First-principles data

According to r2SCAN+rVV10, Li4Ca5C2 (I4/mmm, no. 139) has a ΔHf of 0.1 eV/atom.